Calculated properties

C15 TaV2 in Fd-3m, -0.8% biaxial strain in the (111) plane; r²SCAN+D3(BJ)-ATM; density of states within about 0.2 eV of the Fermi level 1.474 states/eV per atom; energy relative to the unstrained cell 0.630 meV/atom; mean in-plane stress, positive in tension -1.423 GPa
Ba2Ag2SO3 in Fmmm; HSE06; bulk modulus 74 GPa